{"compound": "near-interface Ga dangling bond (N3 backbonds) + NH₂, SiO₂ on polar Al₀.₂₅Ga₀.₇₅N", "system": "0.6 Å into the Al0.25Ga0.75N from interface 1, the metal face, (0001), of Al0.25Ga0.75N against SiO2", "method": "r2SCAN", "remark": "one site in one model; a lower structure may be missing; the passivant also bonds to other atoms; its depth differs with its charge; the same calculation in HSE06 missed its lab check", "transition level above valence band of Al0.25Ga0.75N (+2/0) [eV]": 0.05}
{"compound": "the reaction SiCl4* → SiCl3* + Cl* on Si-terminated tetragonal MoSi2(112) precovered with 14.5 F per nm²", "system": "1.24 nm² cell", "method": "r2SCAN+rVV10//rev-vdW-DF2", "remark": "the same calculation in rev-vdW-DF2 missed its lab check on clean surfaces' barriers; the layer has a lower arrangement that the search missed; the saddle has no imaginary mode on a rigid slab; the surface itself rearranges; may include a further rebuilding of the surface; the saddle is mainly another motion than the bond's breaking", "energy of the transition state relative to the gas-phase reactant [eV]": 2.86, "energy of the transition state less that on the clean surface, both relative to the gas [eV]": 2.33}
{"compound": "amorphous InGaZnO₄ surface carrying 6.9 × 10¹⁴ OH/cm²", "system": "band of the rock of CH2 bonded to C and N (mixed with the rock of CH3 bonded to C; the lower in wavenumber of 2 such; 2 modes per cell) at the reacting site before the step O-SiH2(NEt2)* + H2O → O-SiH2(OH)* + HNEt2 (earlier: SiH2(NEt2)2 binds at O-H and loses NEt2 as HNEt2), 1.2 nm² cell", "method": "rev-vdW-DF2", "remark": "not checked against measurements; one small patch, and a learned potential made the glass", "infrared intensity (per cell, field normal to the surface) [km/mol]": 0.8}
{"compound": "hydrogen interstitial defect in a-In-La-O, In/La = 5/1", "system": "charge +1, as a hydroxyl whose O is bonded to In at 2.28 Å, In at 2.35 Å, La at 2.79 Å, La at 2.85 Å, with the next O 1.84 Å from H", "method": "r2SCAN", "remark": "a learned potential made the glass; this method's wavenumbers just missed their lab check", "harmonic O-H stretch wavenumber [cm-1]": 3291, "O-H bond length [Å]": 0.987, "Bader charge of H [e]": 0.59}
{"compound": "(101̄0) face of beta-Si₃N₄ bearing 4.5 NH₂ and 4.5 NH species per square nanometre", "system": "In atom (bonded to 3 C, and to N of the surface) of intact adsorbed InMe3, coverage 0.76 per nm²", "method": "r2SCAN ΔSCF on r2SCAN+rVV10 geometries", "remark": "its lab check passed, but had no case like this; its calibration, in a metal, may not carry over", "core-level In 3d5/2 binding energy (from the vacuum level of the adsorbate-free surface, calibrated to one measured line) [eV]": 448.02}
{"compound": "[Rh(C₃H₄N₂)(H₂O)₅]³⁺(aq)", "system": "octahedral, singlet, ligand bound by 1 ring N, protonated at ring N; ligand, in any protonation state: imidazole", "method": "ωB97M-V/SMD//B3LYP-D4 with no outer waters", "intrinsic atomic orbital charge on Rh [e]": 1.40, "intrinsic atomic orbital charge on the imidazole ligand [e]": 0.40, "mean intrinsic atomic orbital charge per water ligand [e]": 0.24, "intrinsic atomic orbital charge on the most positive H [e]": 0.456}
{"compound": "elementary step Ir(CH₂CHCH₂)₃* → Ir(CH₂CHCH₂)₂(CH₂CCH₂)* + H* on NH-covered Ir(111) with 3.7 preadsorbed NH per nm²", "system": "1.61 nm² cell", "method": "optB88-vdW//rev-vdW-DF2", "remark": "the same calculation in rev-vdW-DF2 missed its lab check on clean surfaces' barriers; counts from the reactant's rearranged layer; the top may be too high, as its layer is in a higher form than the reactant's; the search may have missed a lower arrangement of the layer; the barrier may be too low, as DFT didn't follow the whole path; it binds differently on the clean surface", "energy of the transition state less that on the clean surface, both relative to the gas [eV]": 0.57}
{"compound": "elementary step CH₃CH(CH₃)OH* ⟶ CH₃CH(CH₂)OH* + H* on a Rh(111) surface precovered with hexafluoroacetylacetonate at 1.3 nm⁻²", "system": "1.57 nm² cell, hfac: hexafluoroacetylacetonate", "method": "r2SCAN+rVV10//rev-vdW-DF2", "remark": "the same calculation in rev-vdW-DF2 missed its lab check on clean surfaces' barriers; the slab's lower magnetic state isn't used", "activation barrier from the adsorbed reactant [eV]": 0.57}
{"compound": "a-InGaO (In:Ga = 3:1)", "system": "O atom (neighbours Ga at 1.86 Å (which has 4 O), In at 2.07 Å (6 O), In at 2.09 Å (6 O); 2.92 Å from the defect) at an O vacancy (charge +2; the missing O was bonded to 4 In; nearest metals In at 2.5 Å, In at 2.6 Å, In at 2.7 Å, In at 2.8 Å and Ga at 2.9 Å)", "method": "HSE06 on r2SCAN geometries", "remark": "such values missed their lab check; a learned potential made the glass", "quadrupole coupling C_Q of ¹⁷O [MHz]": 4.87, "field-gradient asymmetry η": 0.30}
{"compound": "WCl₃I₃ + HI → WCl₂I₄ + HCl (gas-phase protonolysis)", "method": "ωB97M-V on a saddle from the learned potential OrbMol-v2", "remark": "not checked against measurements; DFT didn't confirm this saddle", "transition-state electronic energy relative to the separated reactants (singlet path) [kJ/mol]": 82.4}
{"compound": "ruthenium(0001) carrying a quarter monolayer of oxygen in hcp hollows, (2×2)", "system": "band of the antisymmetric N-C stretch of CH3 bonded to N (mixed with the rock of CH3 bonded to N; the lower in wavenumber of 2 such; 2 modes per cell) at the reacting site after the step Ti(NMe2)4 → Ti(NMe2)3* + NMe2*, 1.0 nm² cell", "method": "r2SCAN+rVV10", "remark": "the product may have lower forms", "mean length of the stretching bonds [Å]": 1.465, "Cartesian force constant between the bond's two atoms (along the bond) [eV/Å²]": 18.1, "share of the named motion in the band [%]": 46}
{"compound": "bare monoclinic HfO2(-111)", "system": "surface Hf atom (bonded to 5 O, and to C of the adsorbate; 1.0 Å below the adsorbate-free surface's top heavy atom) beside reacted CF2 (split into CF (on Hf and O) and F (on Hf)), coverage 0.76 per nm²", "method": "r2SCAN ΔSCF on r2SCAN+rVV10 geometries", "remark": "its lab check passed, but had no case like this; other products may be lower; less sure for a transition metal in a compound", "core-level Hf 4f7/2 binding-energy shift (relative to the substrate's own line) [eV]": -0.06, "initial-state part of the Hf 4f7/2 shift (relative to the substrate's own line) [eV]": -0.17, "final-state (screening) part of the Hf 4f7/2 shift (relative to the substrate's own line) [eV]": 0.11}
{"compound": "gas-phase ligand exchange between Mo(CH₂CHCH₂)₄ and AlH₃ to form MoH(CH₂CHCH₂)₃ and AlH₂(CH₂CHCH₂)", "method": "transition-state theory with Eckart tunneling on r2SCAN-D4//ωB97X-D3(BJ)", "remark": "not checked against measurements; a lower saddle may exist; one step's saddle wasn't found in DFT; the pair may be trapped as a complex", "log10 of the rate constant in cm³ molecule⁻¹ s⁻¹ (100 °C, high-pressure limit)": -14.1, "log10 of the rate constant in cm³ molecule⁻¹ s⁻¹ (200 °C, high-pressure limit)": -13.8, "log10 of the rate constant in cm³ molecule⁻¹ s⁻¹ (300 °C, high-pressure limit)": -13.6, "log10 of the rate constant in cm³ molecule⁻¹ s⁻¹ (400 °C, high-pressure limit)": -13.5}
{"compound": "rutile TiO2 with 3 V for Ti and 1 Li for Ti in 16 formula units", "system": "lowest arrangement found, stress-free, space group P1", "method": "r2SCAN+rVV10", "remark": "not checked against measurements", "largest displacement of O from its ideal site [Å]": 0.15}
{"compound": "fluorinated ZnO(101̄0) surface of wurtzite, 11.9 F per nm²", "system": "C atom (in C5H7O2; bonded to H and 2 C) of reacted acetylacetone (enol) (split into C5H7O2 (on Zn) and H (on O)), coverage 0.75 per nm²", "method": "r2SCAN ΔSCF on r2SCAN+rVV10 geometries", "remark": "not checked against measurements; the surface is metastable, as it has a lower form; other products may be lower", "core-level C 1s binding-energy shift (relative to C bonded to H and 2 C in gaseous Hacac) [eV]": 0.30, "initial-state part of the C 1s shift (relative to C bonded to H and 2 C in gaseous Hacac) [eV]": 1.54, "final-state (screening) part of the C 1s shift (relative to C bonded to H and 2 C in gaseous Hacac) [eV]": -1.24}
{"compound": "tantalum nickel selenide Ta₂NiSe₇", "space_group": "C2/m", "system": "r2SCAN structure, axes b < a < c", "method": "PBEsol + Boltzmann transport with a constant mean free path", "remark": "the same calculation in r2SCAN missed its lab check; without dispersion, so weakly bound layers or chains may lie too far apart; so anisotropic that a polycrystal's value can lie far from the mean", "ordinary weak-field Hall coefficient at 295 K (negative if electron-like) (averaged over directions) [×10⁻¹⁰ m³/C]": 30.2}
{"compound": "a-In–Ga–Zn–O with cation ratio In:Ga:Zn = 2:1:3", "system": "O atom (bonded to 4 Zn; 3.77 Å from the defect) at interstitial H (charge +1; as a hydroxyl; nearest metals Zn at 2.5 Å, Zn at 2.5 Å, Zn at 2.6 Å, In at 2.7 Å and In at 3.2 Å)", "method": "HSE06 on r2SCAN geometries", "remark": "such values missed their lab check; a learned potential made the glass; includes a lasting rearrangement of the glass", "quadrupole coupling C_Q of ¹⁷O [MHz]": 1.39}
{"compound": "a-In–Ga–Zn–O with cation ratio In:Ga:Zn = 1:4:1", "system": "O atom (bonded to 2 Ga and 1 Zn; to 3 Ga and 1 Zn without the defect; 2.74 Å from the defect) at interstitial H (charge +1; as a hydroxyl; nearest metals Ga at 2.3 Å, Zn at 2.4 Å, Zn at 2.4 Å, Ga at 2.7 Å and Ga at 3.0 Å)", "method": "LAK on r2SCAN geometries", "remark": "such values missed their lab check; a learned potential made the glass", "quadrupole coupling C_Q of ¹⁷O [MHz]": -4.06}
{"compound": "the reaction Si2H6* → SiH3SiH2* + H* on Co/Si-terminated CoSi(100) precovered with 3.4 CO per nm²", "system": "1.17 nm² cell", "method": "rev-vdW-DF2", "remark": "this method missed its lab check on clean surfaces' barriers; no saddle was found on the path; the top lies below the separated reactants or products", "energy of the proposed path's top above the separately adsorbed products [eV]": 0.53, "energy of the proposed path's top relative to the gas-phase reactant [eV]": -2.34}
{"compound": "SiH₂Cl₂(ads) → SiH₂Cl(ads) + Cl(ads) on Si-terminated IrSi(011), axes b < a < c, at an F precoverage of 5.1 nm⁻²", "system": "1.57 nm² cell", "method": "harmonic transition-state theory on rev-vdW-DF2", "remark": "this method missed its lab check on clean surfaces' barriers; only an estimate, as no saddle converged", "log10 of the backward rate constant in s⁻¹ (300 °C, per site at unit coverages)": 4.2}
{"compound": "sapphire (Al₂O₃)", "system": "Ge_Al–Oᵢ center, in its lowest form at each charge", "method": "r2SCAN", "remark": "the pair may not be bound; not checked against measurements", "relaxation volume (charge +1, Fermi level at the valence band top) [Å³]": 9.8, "relaxation volume (charge +1, Fermi level at the conduction band bottom) [Å³]": 17.7, "slope of the formation energy with tensile biaxial strain in the (001) plane (charge +1, Fermi level at the valence band top) [meV/%]": -183, "slope of the formation energy with tensile strain under uniaxial stress along [100] (charge +1, Fermi level at the valence band top, minimum over orientations) [meV/%]": -83, "slope of the formation energy with tensile strain under uniaxial stress along [100] (charge +1, Fermi level at the valence band top, maximum over orientations) [meV/%]": -28}
{"compound": "transition structure for formation of AlBrF₂ and BBr₂F via gas-phase ligand exchange of AlF₃ with BBr₃", "system": "singlet path, step 2 of 2", "method": "ωB97X-D3(BJ)", "B-F distance (bond that the reaction forms) [Å]": 1.45, "B-F Mayer bond order (bond that the reaction forms)": 0.80}
{"compound": "aqueous [Ba(NO3)(OH)(H2O)7]", "system": "roughly tricapped trigonal prismatic, singlet, ligand bound by 1 O; ligand, in any protonation state: nitrate", "method": "B3LYP-D4/C-PCM with no outer waters", "bond length from Ba to the ligand's O [Å]": 2.773, "shortest bond length from Ba to water [Å]": 2.774, "longest bond length from Ba to water [Å]": 2.994, "bond length from Ba to hydroxide [Å]": 3.325}
{"compound": "the reaction SiH* → H* + Si* on Pt(111)", "method": "harmonic transition-state theory on optB88-vdW//rev-vdW-DF2", "remark": "the same calculation in rev-vdW-DF2 missed its lab check on barriers", "log10 of the forward rate constant in s⁻¹ (200 °C)": 5.0, "log10 of the forward rate constant in s⁻¹ (300 °C)": 6.5, "log10 of the forward rate constant in s⁻¹ (400 °C)": 7.5, "log10 of the backward rate constant in s⁻¹ (300 °C, per site at unit coverages)": 6.1}
{"compound": "SiH2(NHtBu)2 adsorbed on 4H-SiC(0001), with one H on each top Si atom", "system": "coverage 0.64 per nm², intact", "method": "r2SCAN+rVV10", "remark": "not checked against measurements", "adsorption energy (negative if bound) [eV]": -0.49}
{"compound": "Ru-Ti compound RuTi", "space_group": "Pm3̄m", "system": "(100) cleavage, cut between atomic planes 1.53 Å apart, with Ti outermost on one side and Ru on the other", "method": "r2SCAN", "density of broken bonds [per nm²]": 63.8, "longitudinal elastic stiffness along the plane's normal [GPa]": 455}
{"compound": "aqueous-phase hydrolysis of the Si-O linkage by water in the SiF₃-OSiH₃ cluster representing SiO₂", "system": "2 further explicit waters, in pure water, associative path", "method": "LC-ωPBE-D3(BJ)/SMD//B3LYP-D4", "remark": "this method missed its lab check", "Gibbs energy of the fourth transition state relative to the separated reactants (Si-O breaks, 25 °C) [kJ/mol]": 37.0, "Gibbs energy of the product complex relative to the separated reactants (25 °C) [kJ/mol]": 27.6}
{"compound": "nickel silicide NiSi₂", "space_group": "Fm3̄m", "system": "W randomly substituted for Ni, 2.9 per 100 lattice sites, or 9% of the Ni sites", "method": "PBEsol", "typical distance from W to the nearest W [Å]": 3.40, "typical distance from W to the nearest Ni [Å]": 3.85, "typical distance from W to the nearest Si [Å]": 2.43, "typical distance from Ni to the nearest Ni [Å]": 3.72, "typical distance from Ni to the nearest Si [Å]": 2.31, "typical distance from Si to the nearest Si [Å]": 2.62}
{"compound": "(101̄0) face of AlN with no adsorbed species", "system": "recoil ejection of Al from the surface, kick along the outward normal to the Al atom, which has 4 Al-N bonds to the surface and lies 0.76 Å below the highest atom, 0.93 nm² cell at 0 K", "method": "r2SCAN", "mean length of its Al-N bonds to the surface (before the kick) [Å]": 1.88, "Bader charge of the kicked Al (before the kick) [e]": 2.40, "mean Bader charge of the N bonded to it (before the kick) [e]": -2.35}
{"compound": "LaF₃(0001) surface", "system": "ligand transfer F* + SiBr(CH3)3 → Br* + SiF(CH3)3, which hands Br to a top La atom (originally bonded to 9 F), 1.33 nm² cell", "method": "rev-vdW-DF2//r2SCAN+rVV10", "remark": "not checked against measurements; includes a rearrangement after desorption", "desorption energy of the gaseous product [eV]": -0.41}
{"compound": "interstitial B at the Σ5 (210)[001] symmetric tilt grain boundary in CsCl-type NiAl", "system": "one B atom per 0.37 nm² of boundary, pulled along its normal at 0 K with the lateral lattice held, 88-site bicrystal 5.7 Å across at its narrowest with boundaries 14 Å apart, strain counted from the clean bicrystal's length, tension positive", "method": "r2SCAN", "normal stress (at 0% strain) [GPa]": -2.0, "normal stress (at 3% strain) [GPa]": 5.3, "normal stress (at 6% strain) [GPa]": 10.6, "normal stress (at 9% strain) [GPa]": 15.1, "normal stress (at 12% strain) [GPa]": 18.5, "normal stress (at 12.75% strain) [GPa]": 19.0}
{"compound": "wurtzite GaN co-doped with Li (8.33% of cation sites) and Zr (16.7% of cation sites)", "system": "stress-free, one quasi-random Ga36Zr8Li4N48 cell, lowest unconstrained path found for polarization reversal in 48 formula units", "method": "r2SCAN+rVV10", "volume per cation site (at the transition state) [Å³]": 24.42, "c/a ratio (at the transition state)": 1.607, "calculated band gap (at the transition state) [eV]": 1.57}